Computed values

When a Nb-for-Mo substitution in MoZrS2Te2 [P3m1] (sublattice concentration 1/4) is calculated with LDA, the density of states within about 0.4 eV of the Fermi level is 0.442 states/eV per atom.

We ran r²SCAN on a neutral Co-on-Se antisite (next to 2 Co, 1 Cu and 1 Pd) in CuPd2Co3Se8 [R3m] (cell size N_atoms = 28) and found that its density of states within about 0.4 eV of the Fermi level is 0.419 states/eV per atom, its spin polarisation near the Fermi level is -6.63 %, its net spin moment of the cell is 2.442 μB and its largest spin moment on one atom is 2.075 μB.

We ran mTASK on a Pb-for-Ga substitution (12-fold site) in Ga5PdSc3 [P-62m] (x_Pb = 20%) and found that its density of states within about 0.4 eV of the Fermi level is 0.358 states/eV per atom.

When a neutral Nb monovacancy (site 2 of 2) in Nb3Ti5C4 [Cm] (cell size N_atoms = 24) is calculated with HSEsol, the density of states within about 0.4 eV of the Fermi level is 0.393 states/eV per atom.

We ran HSE06 on a neutral Nb-on-Ti antisite in Ti2NbAl9 [I4/mmm] (48-atom cell) and found that its density of states within about 0.4 eV of the Fermi level is 0.257 states/eV per atom.

When a Zn-for-Ga substitution in AlGaZr4 [P4/mcc] (sublattice concentration 1/4) is calculated with PBEsol, the density of states within about 0.4 eV of the Fermi level is 1.170 states/eV per atom.

When Ti2CAs [R-3m] is calculated with r2SCAN+rVV10, the density of states within about 0.4 eV of the Fermi level is 0.536 states/eV per atom.

We ran PBEsol on a Co-for-Ru substitution in Ga2Ru2YB [P4/mmm] (sublattice concentration 1/8) and found that its density of states within about 0.4 eV of the Fermi level is 0.398 states/eV per atom.

When PtPdNi6 [P4/mmm] is calculated with r²SCAN, the density of states within about 0.4 eV of the Fermi level is 1.148 states/eV per atom, the spin polarisation near the Fermi level is -74.05 % and the largest spin moment on one atom is 0.904 μB.

We ran r2SCAN+SOC on Ir7CdV8 [I4mm] (middle dopant–dopant configuration) and found that its density of states within about 0.4 eV of the Fermi level is 0.909 states/eV per atom.

When Mo20B11C [C222] is calculated with LDA, the density of states within about 0.4 eV of the Fermi level is 0.533 states/eV per atom.

We ran OFR2 on Ag substituting for Rh (site 1 of 2) in Rh3Ni2CuAl6 [C2/m] (1 in 9) and found that its density of states within about 0.4 eV of the Fermi level is 0.433 states/eV per atom.